Calculated properties

Calculations on the amorphous phase of CuAl (melted and then quenched) with DFT-PBEsol (remark: a learned potential made the glass) yield a density of 5.51 g/cc and a volume change from the C2/m crystal with as many atoms (uncertain by 0.5 points or more) of 0.1 %. Calculations on an O atom (neighbours In at 2.08 Å (which has 4 O), In at 2.09 Å (4 O), In at 2.18 Å (6 O); 2.89 Å from the defect) at an O vacancy holding one H (charge 0; as H on metal; the missing O was bonded to 2 In and 1 Ga; nearest metals In at 2.0 Å, In at 2.1 Å, In at 3.4 Å, In at 3.5 Å and In at 3.7 Å) in amorphous In-Ga oxide (In:Ga = 3:1) with DFT-r2SCAN (remark: not checked against measurements; a learned potential made the glass; this form is never the stable one in HSE06) yield a ¹⁷O Fermi contact term of -98.0 MHz, a principal value of A(¹⁷O) with the smallest magnitude of -72.0 MHz, a ¹⁷O hyperfine tensor eigenvalue of second-largest magnitude of -73.0 MHz and an oxygen-17 principal hyperfine parameter A of largest magnitude of -148 MHz. With PBE0-D3(BJ)/SMD//B3LYP-D4 with no outer waters, we obtain for the aqueous conversion of [As(OH)2(H2O)]⁺ (trigonal pyramidal, singlet) to [As(OH)2(H2O)2]⁺ (seesaw, singlet) (balanced by liquid water) (remark: not checked against measurements) a ΔG°(25 °C) of 3.8 kJ/mol. With PBEsol ΔSCF on r2SCAN+rVV10 geometries, we obtain for a C atom (in C12H15Hf; bonded to 3 C and Hf; one of 2 alike) of the adsorbed product of the step O-Hf(MeCp)2(OMe)* → O-HfH(MeCp)2* + H2C=O (earlier: Hf(MeCp)2Me(OMe) binds at O-H and loses Me as CH4) on silanol-terminated SiO2 (α-cristobalite, (101) face) with 4.9 single ≡Si–OH sites per nm² (coverage 0.61 × 10¹⁴ cm⁻²) (remark: not checked against measurements; the product may have lower forms) a core-level C 1s binding-energy shift (relative to C bonded to 3 C and Hf in gaseous Hf(MeCp)2Me(OMe)) of 0.53 eV. Calculations on sphalerite-type Al0.67Sc0.33N with Zn and Ti occupying 4.17% and 4.17% of the cation sublattice, respectively (stress-free, Al28Sc16Ti2Zn2N48 SQS supercell, one configuration) with DFT-PBEsol (remark: not checked against measurements) yield an a-axis lattice parameter of 4.548 Å. Calculations on the reaction Ru(acac)2(CO)* → Ru(acac)2* + CO* on Al-terminated RuAl(100) (acac: acetylacetonate) with harmonic transition-state theory on optB88-vdW//rev-vdW-DF2 (remark: the same calculation in rev-vdW-DF2 missed its lab check on barriers; the saddle has no imaginary mode on a rigid slab) yield a log10(k_f/s⁻¹) at 200 °C of -3.7, a log10(k_f/s⁻¹) at 300 °C of -0.9, a log10(k_f/s⁻¹) at 400 °C of 1.1 and a log10 of the reverse rate constant in s⁻¹ at 300 °C, per site at unit coverages of 5.0. Calculations on the reaction O-H* + MoO2Cl2 → O-MoO2Cl* + HCl at a full inhibitor layer of isopropanol (bound by iPrOH + OH* → C3H7O* + H2O; 3.6 per nm²) on amorphous Al2O3 film surface with an areal OH density of 7.2/nm² (surface cell area 1.11 nm², p = 10 Pa) with transition-state theory on r2SCAN+rVV10 (remark: not checked against measurements; one patch of a glass that a learned potential made; the slab has a lower form; with estimated vibrations) yield a k_B T² d ln k/dT for the reaction from the adsorbed state at 400 °C of 0.55 eV, a log10 of the prefactor of the reaction from the adsorbed state in s⁻¹ at 400 °C of 13.2, a log10 of the rate constant from the adsorbed state in s⁻¹ at 400 °C of 9.1, a log10(k_−1/s⁻¹) for the reverse step at 400 °C of 12.0 and a log10 γ (γ = reaction probability per collision) at 400 °C of -5.2. With G0W0@r2SCAN + r2SCAN relaxation energies, we obtain for a Ta atom occupying a Hf lattice site (TaHf) in ferroelectric orthorhombic hafnium oxide (remark: spin-orbit coupling matters here, and is left out; less sure for a partly filled d or f shell; the host's gap may be too narrow; not converged with the cell's size; not checked against measurements) a (+1/0) charge transition level above the VBM of 4.77 eV. With transition-state theory on ωB97M-V//r2SCAN+rVV10, we obtain for HfCl4 adsorbed on a full inhibitor layer of butylphosphonic acid (bound by BuPO3H2 + OH* → PC4H10O3* + H2O; 4.5 per nm²), less one molecule per cell, on hydroxylated m-ZrO2(-111) slab carrying 4.5 bridging OH per nm² (surface cell area 1.33 nm², p = 10 Pa) (remark: not checked against measurements; a better pose may have been missed; the reference layer relaxed to a lower form; with estimated vibrations) a base-10 logarithm of the equilibrium fractional coverage of the intact adsorbate at 250 °C, without reactions of -8.5. Calculations on a substitutional Zn atom adjacent to interstitial Fe (Zn_Si–Fe_i) in diamond cubic silicon in Fd-3m (total magnetic moment 4 μB for q = 0 and 3 μB for q = -1) with DD-r2SCAN + one-dimensional multiphonon theory with HSE06 coupling (remark: from an extrapolated curve; other routes probably dominate; such values missed their lab check badly, and real capture can be far faster) yield a σ_n(T = 300 K) for direct multiphonon capture of an electron at a defect of charge 0 of 7.1e-19 cm². With DFT-HSE06, we obtain for a Sn monovacancy (VSn) in rutile tin dioxide in P42/mnm (charge -2, spin 1, about Ci symmetry, nucleus: O with 2 Sn at 2.07 to 2.10 Å, with the most spin, mean of 2 alike) (remark: this charge is never the stable one) a principal component of A(¹⁷O) with the smallest absolute value of 40.6 MHz, a ¹⁷O A-tensor eigenvalue of intermediate magnitude of 42.5 MHz, an oxygen-17 hyperfine interaction tensor eigenvalue farthest from zero of -159 MHz and a core-polarization contribution to the ¹⁷O isotropic hyperfine coupling constant of 57.4 MHz. Calculations on diffusion of the interstitial C in bulk C11b WSi2 with RPBE (remark: not checked against measurements) yield a barrier to migration of 0.80 eV.